DFT results

Al₂Ga₃N₂Sb₃(010) surface [Cm, monoclinic], 5.7 Å thick layer
functional: vdW-DF3-opt2
E_vac − E_VBM: 5.12 eV

Rh5Ge2Si [Pbam], (100) surface, 10.7 Å film
functional: r²SCAN+D3(BJ)
calculated electronic band gap: 0.00 eV

chalcopyrite ZnSiSb₂(110) surface, 6.4 Å thick layer
functional: HSE06
calculated direct band gap: 0.413 eV

IrCrTi₂ [P4/mmm, tetragonal]
functional: mBEEF
remark: doubtful: it includes the strain energy of another functional's geometry
formation enthalpy: -0.53 eV/atom

ZnCo₂Sc₂(100) surface [Immm, orthorhombic], 7.9 Å thick layer
functional: PBEsol
surface energy γ: 1.83 J m⁻²

ZrS₂Br₂, two-dimensional structure
functional: PBEsol
E_vac − E_VBM: 6.14 eV

CaTl2PbBr6 [R3]
functional: TPSS
formation enthalpy: -1.32 eV/atom

HfV2O6 [C2/m], (110) surface, 9.7 Å film
functional: r2SCAN
E_vac − E_VBM: 5.25 eV

ZnRhF6 [R-3], (10-10) surface, 7.2 Å film
functional: HSE06
remark: doubtful: this k-mesh is coarse for a metal
electron affinity: 7.90 eV

SrGeSe3 [C2/m], (001) surface, 18.8 Å film
functional: MS-B86bl
electron affinity: 3.25 eV

NiCo₂Mo [I4/mmm, tetragonal], neutral molybdenum-on-nickel antisite defect (MoNi), relative to the pure elements, supercell of 32 atoms
functional: MS1
remark: doubtful: it includes the strain energy of another functional's geometry
energy of formation: 0.61 eV

NiB(001) surface [Cmcm, orthorhombic], 8.9 Å thick layer
functional: r2SCAN
average nearest-neighbour interatomic distance: 1.925 Å
slab thickness between the outermost nuclei: 7.297 Å
closest atom–atom distance: 1.781 Å

ordered CsK₀.₅Rb₀.₅Te₃ [Cm, monoclinic]
functional: PBEsol
formation enthalpy: -0.72 eV/atom

GaTl₂LiF₆ [P3̄m1, trigonal]
functional: PBEsol
C11: 45.69 GPa
C12: 24.33 GPa
C13: 7.13 GPa
C33: 73.88 GPa
C44: -0.89 GPa

L12 Co₃V, hafnium replacing vanadium (Hf_V), 25% Hf doping
functional: r2SCAN
mean density of states in a window of roughly ±0.4 eV centred on EF: 0.917 states/eV per atom

InSr₂NaBr₆ [R3, rhombohedral], neutral bromine vacancy defect (VBr) (site 2 of 2), relative to the pure elements, supercell of 30 atoms
functional: HSE06
energy of formation: 3.79 eV

Sc5RuAu4 [P4/mmm], (101) surface, 12.9 Å film
functional: SG4
remark: doubtful: it includes the strain energy of another functional's geometry
surface energy γ: 1.77 J m⁻²

ordered Hf₀.₅Ti₀.₅Rh₃In₂ [Amm2, orthorhombic]
functional: r2SCAN
ρ_calc: 11.03 g/cm3
average nearest-neighbour interatomic distance: 2.719 Å
cell parameter a: 6.803 Å
cell parameter along the b axis: 4.384 Å
lattice parameter c: 13.15 Å
average distance from Ti to its 8 nearest neighbors: 2.697 Å

Co2B [I4/mcm], Na substituting for Co, 1 in 16
functional: HSE06
remark: doubtful: the cell isn't fully relaxed
substitution energy E_sub: 2.36 eV

Rh₅Cr₃ [Amm2, orthorhombic]
functional: r²SCAN+rVV10
formation enthalpy: -0.05 eV/atom

In3SnBi [C2/m], (001) surface, 10.6 Å film
functional: HSE12s+SOC
remark: doubtful: it includes the strain energy of another functional's geometry
surface energy γ: 0.30 J m⁻²

HP-clinoenstatite MgSiO₃, antimony replacing silicon (SbSi), 25% Sb doping
functional: r2SCAN
cell parameter a: 9.413 Å
cell parameter along the b axis: 9.041 Å
lattice parameter c: 5.212 Å
average nearest-neighbor distance at the 4-coordinate dopant site: 2.002 Å
relative change in volume per atom: 6.786 %

TaZr₄C₄(100) surface [I4/m, tetragonal], 3.6 Å thick layer
functional: PBEsol
electron work function: 3.35 eV

Sn₄Ni₄Ca₃ [I4̄3m, cubic], neutral calcium-on-tin antisite defect (CaSn), 33-atom supercell
functional: r2SCAN
mean density of states in a window of roughly ±0.4 eV centred on EF: 0.584 states/eV per atom